{"formula": "complex formation equilibrium NH3 + [Co(NH3)5(H2O)]²⁺ ⇌ [Co(NH3)6]²⁺ + H2O in aqueous medium", "xc": "r2SCAN-D4/SMD//B3LYP-D4 with 12 explicit outer waters", "remark": "the same calculation in ωB97M-V/SMD missed its lab check; the method's mean absolute error on like measurements is 1.9 log units; a structure keeps a stray imaginary mode", "log10 of the complex formation constant at 25 °C": -0.1}
{"formula": "gaseous SnCl2(NMe2)", "case": "name: dichloro(dimethylamido)tin", "xc": "ωB97M-V//ωB97X-D3(BJ)", "remark": "not checked against measurements; spin-contaminated", "vertical ionisation energy (VIE) [eV]": 8.82}
{"formula": "α-cristobalite SiO2(101) (4.9 single silanols/nm²)", "case": "ordered monolayer of the silanetriol C12H25F3O3Si (O-H* + R-Si(OH)3 → O-Si(OH)2R* + H2O, R = 12,12,12-trifluorododecyl)", "xc": "optB88-vdW on rev-vdW-DF2 geometries", "remark": "not checked against measurements; the silanes aren't cross-linked; a small difference, which magnifies errors", "energy change per molecule added on taking the packing density from 2.45 to 4.90 per nm² (negative if energy is released) [eV]": -2.1}
{"formula": "a-HfO2 (6.7 OH/nm²)", "case": "reaction O-H* + Hf(MeCp)2Me2 → O-Hf(MeCp)2Me* + CH4 (Hf(MeCp)2Me2 = dimethylbis(methylcyclopentadienyl)hafnium) at a full inhibitor layer of acetic acid (bound by AcOH + OH* → C2H3O2* + H2O; 6.7 per nm²), less one molecule per cell,, simulation cell cross-section 1.19 nm²", "xc": "rev-vdW-DF2//r2SCAN+rVV10", "remark": "not checked against measurements; a surface atom is drawn up, over an unknown barrier; one patch of a glass that a learned potential made", "reaction energy with the products still adsorbed, referenced to the separated reactants [eV]": -1.55, "reaction energy from the separated reactants to the separated products [eV]": -1.47}
{"formula": "dissociative (e,2e) ionization of gas-phase MnBr(CO) to CO⁺ and neutral MnBr", "xc": "CCSD(T)//ωB97X-D3(BJ)", "remark": "not checked against measurements; spin-contaminated", "0 K thermochemical threshold energy [eV]": 14.38}
{"formula": "gas-phase reaction SiH2Me2 + H2O → SiH2Me(OH) + CH4", "xc": "ωB97M(2)//PBE0-D3(BJ)", "remark": "not checked against measurements; the barrier from the reactants' complex may be much higher", "enthalpy of activation at 298 K (one step, relative to separated reactants) [kJ/mol]": 193.0}
{"formula": "adsorbate-free rutile-type TiO2(110)", "case": "etch step CH2F2(g) → CH2F (on 1 O and 1 Ti) + F (on 1 Ti) (CH2F2 breaking its C-F bond), 1.15 nm^2 surface supercell", "xc": "transition-state theory on r2SCAN+rVV10", "remark": "not checked against measurements; sensitive to the slab's thickness", "log10 of the rate per vacant site in s⁻¹ for barrier crossing from the gas phase, 1 Torr and 250 °C": -6.0, "log10 of the rate per vacant site in s⁻¹ for barrier crossing from the gas phase, 1 Torr and 600 °C": -2.9, "log10 of the first-order rate constant in s⁻¹ for reaction of the adsorbed reactant at 25 °C": -12.7, "log10 of the first-order rate constant in s⁻¹ for reaction of the adsorbed reactant at 250 °C": -1.8, "log10 of the first-order rate constant in s⁻¹ for reaction of the adsorbed reactant at 600 °C": 4.1}
{"formula": "aqueous conversion of [Ge(C6H4O2)2(H2O)2] (octahedral, singlet, ligand bound by 4 phenolic O) to [Ge(C6H4O2)(C6H5O2)(OH)(H2O)] (trigonal bipyramidal, singlet, ligand bound by 3 phenolic O, protonated at phenolic O)", "case": "balanced by liquid water; ligand, in any protonation state: catecholate", "xc": "r2SCAN-D4/SMD//B3LYP-D4 with no outer waters", "remark": "not checked against measurements", "ΔG° at 25 °C [kJ/mol]": 18.5}